DFT results

Q: What does r²SCAN with semicore states give for an O atom (bonded to 3 In and 1 Zn at 2.05 to 2.45 Å) in a-InGaZnO₄ model prepared by cooling at 270 K/ps (defect-free, quenched sample 6) (remark: such values missed their lab check; a learned potential made the glass)?
A: The ¹⁷O quadrupolar coupling constant C_Q is 2.36 MHz.